Calculated properties

crystal & symmetry & case & theory & remark & result \\
\hline
amorphous phase of In-Ga-Zn-O with 1:3:2 cation stoichiometry & - & 12 O atoms (those within 4 Å of the defect) at an O vacancy (charge +2; the missing O was bonded to 3 Ga and 1 Zn; nearest metals Ga at 2.1 Å, Ga at 2.3 Å, Ga at 2.3 Å, Zn at 2.4 Å and Ga at 3.0 Å) & r2SCAN & not checked against measurements; a learned potential made the glass; without the cell's charged background, about 0.2 eV higher per unit of positive charge & mean initial-state O 1s binding-energy shift (relative to the same atoms without the defect) 0.44 eV \\
Nb on Hf's site near the interface of amorphous HfO2 on amorphous SiO2 & - & 0.2 Å into the amorphous HfO2 from interface 2, at a site bonded to 7 O & TASK & one site in one model; a metastable level in HSE06; not converged with the cell's size; the same calculation in HSE06 missed its lab check & transition level above valence band of amorphous HfO2 (-1/-2) 4.26 eV \\
N2 adsorbed on Ir(111) precovered with 1.9 (MeCp) per nm² & - & 1.61 nm² cell & RPBE//rev-vdW-DF2 & the same calculation in rev-vdW-DF2 missed its lab check on clean surfaces & adsorption energy (negative if bound) -0.05 eV \\
reaction Ru(CH2CHCHCH2)(PhEt)* → Ru(CH2CHCHCH2)* + PhEt* on Ru(10-15) precovered with 5.9 CO per nm² & - & 1.69 nm² cell, PhEt: ethylbenzene & harmonic transition-state theory on optB88-vdW//rev-vdW-DF2 & the same calculation in rev-vdW-DF2 missed its lab check on clean surfaces' barriers; an adsorbed state may be short-lived; the saddle is mainly another motion than the bond's breaking; may be too fast, as any rise to the separated fragments isn't counted & log10 of the forward rate constant in s⁻¹ (200 °C) 12.3; log10 of the forward rate constant in s⁻¹ (300 °C) 12.2; log10 of the forward rate constant in s⁻¹ (400 °C) 12.2 \\
hydroxylated monoclinic HfO2(001), with 7.6 bridging OH per nm², then modified (OH replaced by F: 0.9 per nm²) & - & recoil ejection of F from the surface, kick along the outward normal to the F atom, which has 2 F-Hf bonds to the surface and lies 0.60 Å below the highest atom, 1.06 nm² cell at 0 K, one trajectory after a recoil of 9.518 eV & r²SCAN molecular dynamics & the fragment may still share charge with the slab where its flight was stopped & force pulling the F back (at 48.25 fs) 0.63 eV/Å; force pulling the F back (at 57.25 fs) 0.32 eV/Å \\
c-In2O3 & - & substitutional vanadium on the indium site, charge 0, spin 1, on the In site with 6 O at a mean 2.19 Å, about C2 symmetry, nucleus: V with 6 O at 2.02 to 2.15 Å, part of the defect and with the most spin & HSE06 & transition-metal guests' couplings missed their lab check; the orbital term is left out, and may be large & principal ⁵¹V hyperfine value (smallest in size) -90.2 MHz; principal ⁵¹V hyperfine value (middle in size) -137 MHz; principal ⁵¹V hyperfine value (largest in size) -163 MHz; core-polarization part of the isotropic ⁵¹V hyperfine coupling -241 MHz \\
aqueous cleavage of the Sn-O bond of Sn(OH)3-OGa(OH)2(H2O) (a cluster model of an oxide of In, Ga, Zn or Sn, such as IGZO or ITO) by acid hydrolysis with H3O⁺ & - & 1 M etchant, +3 explicit H2O, hydrolytic cleavage & PBE0-D3(BJ)/SMD//B3LYP-D4 & this method missed its lab check; includes the metal's uptake of water; the metal may hold too few waters; forms with a further bridge, which can be much lower, were left out & Gibbs energy of the reactant complex relative to the separated reactants (25 °C) -63.5 kJ/mol; Gibbs energy of the transition state relative to the separated reactants (Sn-O breaks, 25 °C) -18.8 kJ/mol \\
SiH3SiHSiH3 adsorbed on Si-terminated tetragonal MoSi2(112) precovered with 3.6 (Cp) per nm² & - & simulation cell of 1.65 nm² in the surface plane & RPBE//rev-vdW-DF2 & the same calculation in rev-vdW-DF2 missed its lab check on clean surfaces; the layer rearranges into a higher form than its reference, and a lower one may exist; the search may have missed a lower arrangement of the layer; the clean surface's cell may differ in width & change in adsorption energy from the clean surface (positive if weaker) 2.10 eV \\
alpha-Al2O3 & R-3c & Te on O's site, net spin 0 μB at charge 0 and 1 μB at charge -1 & HISS + one-dimensional multiphonon theory with HSE06 coupling & one charge is never the lowest (negative U); one vibration describes it poorly; from an extrapolated curve; such values missed their lab check badly, and real capture can be far faster & direct multiphonon capture cross-section at 300 K (electron capture at charge 0) 7.7e-23 cm² \\
TaTiN2 & I4_1/amd & Sb_N, ordered phase of the alloy & PBEsol on r²SCAN geometries & not checked against measurements & solution energy (against bulk Sb and N2) 10.35 eV \\
ferroelectric orthorhombic (Pca2_1) Hf0.5Zr0.5O2(001) sandwiched between short-circuited Si-terminated CoSi2(001) electrodes & - & 8 cation planes thick, ordered alloy, fluorite-type CoSi2 strained to fit the film, abrupt single-domain model, polarization counted from cubic fluorite, with 1/2 H added for each outermost cation at its top interface, polarized toward the top interface & RPBE on r²SCAN+rVV10 geometries & not checked against measurements; the electrode is strained by up to 5.1% & out-of-plane electric field in the film (negative if it opposes the polarization) -2.4 MV/cm \\
the aqueous cleavage of the Si-N bond of SiF3-NHBH2 (a cluster model of SiBN) by HF2⁻ & - & 3 further explicit waters, etchant at 1 mol/L, associative path & ωB97M-V/C-PCM//B3LYP-D4 & this method missed its lab check; the change with temperature is unreliable; ωB97M-V's Si-N barriers are far below those from measured etch rates & log10 of the Eyring rate per bond in s⁻¹ (80 °C, 1 mol/L of etchant) 4.9 \\
α-cristobalite SiO2(101) with a surface NH2 density of 4.9 nm⁻² & - & etch step (*O)3Si(NH2) + HF(g) + H2O(g) → (*O)2SiF(NH2) + *OH + H2O(g) (HF breaking the Si-O back bond, with H2O as the proton's relay), periodic slab with a lateral area of 1.63 nm² & HSE06-D3(BJ)//r²SCAN+rVV10 & not checked against measurements; the surface is metastable, as it has a lower form & co-adsorption energy of both molecules before reaction (negative if bound) -1.28 eV; reaction energy (from the separated reactants to the separated products) 0.53 eV; reaction energy (from the separated reactants to the separated products, at the best site found) -0.42 eV; reaction energy (from the separated reactants to the adsorbed products, before desorption) -0.09 eV \\
gas-phase dissociation LaCl2(OEt) → LaCl2 + OEt & - & - & B2GP-PLYP-D3(BJ)//ωB97X-D3(BJ) & not checked against measurements; a structure keeps a stray imaginary mode & bond dissociation energy at 0 K 4.96 eV \\
clean NiSi(010) surface (indexed in Pnma with b as the shortest axis) & - & N atom (in C2H6N; bonded to 2 C, and to Si of the surface) of reacted Sn(NMe2)4 (split into C6H18N3Sn (on Ni and Si) and C2H6N (on Si)), surface coverage 0.44 nm⁻² & PBEsol ΔSCF on r²SCAN+rVV10 geometries & not checked against measurements; the thin slab distorts; the surface is metastable, as it has a lower form; other products may be lower & core-level N 1s binding-energy shift (relative to N bonded to 2 C and Sn in gaseous Sn(NMe2)4, after adding the adsorbate-free surface's work function) -0.41 eV \\
Bi3SbTe6 & R-3m & P_i, ordered phase of the alloy & G0W0@r²SCAN + r²SCAN+rVV10 relaxation energies & a lower state may be missing; spin-orbit coupling matters here, and is left out; not converged with the cell's size; not checked against measurements & transition level above valence band (+3/+1) 0.33 eV \\